According to DFT (PBEsol), a Hf substitutional on In in InGaS3 (space group P61) (sublattice concentration 1/6) (remark: doubtful: the moment doesn't fit the electron count, so bands are partly filled on this k-mesh) has a net magnetic moment of the simulation cell (spin only) of 0.875 Bohr magnetons and a maximum local spin moment of 0.194 Bohr magnetons. At the mBEEF level, a Pd substitutional on Mg in rock salt MgO (sublattice concentration 1/27) shows a net magnetic moment of the simulation cell (spin only) of 1.999 Bohr magnetons and a maximum local spin moment of 1.317 Bohr magnetons. According to DFT (PBEsol), a neutral missing Cl atom (site 1 of 2) in Na3LuCl6 (space group R3) (30-atom host supercell) has a net magnetic moment of the simulation cell (spin only) of 1 Bohr magnetons and a maximum local spin moment of 0.103 Bohr magnetons. At the r2SCAN meta-GGA level, a Ge substitutional on Bi in Ba2LuBiO6 (space group R-3) (sublattice concentration 1/4) shows a net magnetic moment of the simulation cell (spin only) of 1 Bohr magnetons and a maximum local spin moment of 0.119 Bohr magnetons. According to LDA+U, an As substitutional on Ti in geikielite (MgTiO3) (sublattice concentration 1/8) has a net magnetic moment of the simulation cell (spin only) of 1 Bohr magnetons and a maximum local spin moment of 0.242 Bohr magnetons. At the mBJ level, a Si substitutional on N in MgHfN2 (space group R-3m) (sublattice concentration 1/14) shows a net magnetic moment of the simulation cell (spin only) of 1 Bohr magnetons and a maximum local spin moment of 0.244 Bohr magnetons. At the LAK level, a neutral Na vacancy in CsKNa2Te2 (space group P4mm) (24-atom cell) (remark: doubtful) shows a net magnetic moment of the simulation cell (spin only) of 1 Bohr magnetons. According to DFT (PBEsol), a neutral Al-on-Mg antisite in a sheet of Mg2Al2S2Se3 (36-atom host supercell) (remark: doubtful) has a net magnetic moment of the simulation cell (spin only) of 0.109 Bohr magnetons and a maximum local spin moment of 0.010 Bohr magnetons. At the r2SCAN+rVV10 level, an Au substitutional on Ti in tetragonal perovskite PbTiO3 (sublattice concentration 1/8) (remark: doubtful: it relaxed to a cell whose proportions differ from the given one's by over 8%) shows a net magnetic moment of the simulation cell (spin only) of 1 Bohr magnetons and a maximum local spin moment of 0.407 Bohr magnetons. At the DFT-LDA level, a Bi substitutional on Si in gittinsite (CaZrSi2O7) (sublattice concentration 1/6) shows a net magnetic moment of the simulation cell (spin only) of 1 Bohr magnetons and a maximum local spin moment of 0.242 Bohr magnetons. At the r2SCAN+D3(BJ) level, a neutral K-on-Ca antisite in K2CaSnO4 (space group P2/m) (32-atom host supercell) shows a net magnetic moment of the simulation cell (spin only) of 1 Bohr magnetons and a maximum local spin moment of 0.175 Bohr magnetons. According to DFT (PBEsol), a Pd substitutional on In in 3R-AgInO2 (sublattice concentration 1/7) (remark: doubtful) has a net magnetic moment of the simulation cell (spin only) of 0.484 Bohr magnetons and a maximum local spin moment of 0.264 Bohr magnetons. According to r2SCAN+rVV10, a Bi substitutional on Se (site 4 of 4) in ordered In0.5Ga0.5Se (space group P3m1) (sublattice concentration 1/16) (remark: doubtful: the moment doesn't fit the electron count, so bands are partly filled on this k-mesh) has a net magnetic moment of the simulation cell (spin only) of 0.778 Bohr magnetons and a maximum local spin moment of 0.265 Bohr magnetons. According to DFT (PBEsol), the neutral F self-interstitial in HgMnF6 (space group R-3) (32-atom host supercell) has a net magnetic moment of the simulation cell (spin only) of 13 Bohr magnetons and a maximum local spin moment of 2.473 Bohr magnetons. According to HSE06 hybrid DFT, an In substitutional on Zn (site 1 of 5) in CdZn5SSe5 (space group P3m1) (sublattice concentration 1/15) (remark: doubtful) has a net magnetic moment of the simulation cell (spin only) of 0.500 Bohr magnetons and a maximum local spin moment of 0.157 Bohr magnetons. At the AK13 level, Mn substituting for S (site 1 of 3) in ZrS3 (space group P21/m) (1 in 24) (remark: doubtful: the moment doesn't fit the electron count, so bands are partly filled on this k-mesh) shows a net magnetic moment of the simulation cell (spin only) of 4.335 Bohr magnetons and a maximum local spin moment of 4.363 Bohr magnetons. At the DFT (PBEsol) level, a Ba substitutional on Cs in Cs2ZnPo2 (space group C2/c) (sublattice concentration 1/12) (remark: doubtful: the moment doesn't fit the electron count, so bands are partly filled on this k-mesh) shows a net magnetic moment of the simulation cell (spin only) of 0.777 Bohr magnetons and a maximum local spin moment of 0.138 Bohr magnetons. At the r2SCAN+rVV10 level, a W substitutional on Y in hexagonal Y2O3 (space group P-3m1) (sublattice concentration 1/18) shows a net magnetic moment of the simulation cell (spin only) of 3 Bohr magnetons and a maximum local spin moment of 1.509 Bohr magnetons. At the DFT-LDA level, an In substitutional on Cd in CdSnZn2O4 (space group Pm) (sublattice concentration 1/4) (remark: doubtful) shows a net magnetic moment of the simulation cell (spin only) of 0.002 Bohr magnetons and a maximum local spin moment of 0.000 Bohr magnetons. According to DFT (PBEsol), a neutral Cl vacancy in Ba2NiTe4O10Cl2 (space group P-1) (38-atom cell) has a net magnetic moment of the simulation cell (spin only) of 3 Bohr magnetons and a maximum local spin moment of 1.472 Bohr magnetons. At the rev-vdW-DF2+U level, Ni substituting for Bi (site 2 of 2) in BiTaO4 (space group P-1) (25% Ni) shows a net magnetic moment of the simulation cell (spin only) of 1 Bohr magnetons and a maximum local spin moment of 1.084 Bohr magnetons. According to r2SCAN meta-GGA, As substituting for Te in CdHg3Se3Te (space group R3m) (1 in 4) (remark: doubtful) has a net magnetic moment of the simulation cell (spin only) of 0.480 Bohr magnetons and a maximum local spin moment of 0.066 Bohr magnetons. At the DFT (PBEsol) level, a neutral O vacancy in K2FeO6I (space group Fm-3m) (40-atom cell) (remark: not the ground state; doubtful: the moment doesn't fit the electron count, so bands are partly filled on this k-mesh) shows a net magnetic moment of the simulation cell (spin only) of 18.89 Bohr magnetons and a maximum local spin moment of 3.725 Bohr magnetons. According to r2SCAN meta-GGA, a Sn substitutional on Ga in a sheet of GaAlSe3 (sublattice concentration 1/6) has a net magnetic moment of the simulation cell (spin only) of 1 Bohr magnetons and a maximum local spin moment of 0.176 Bohr magnetons.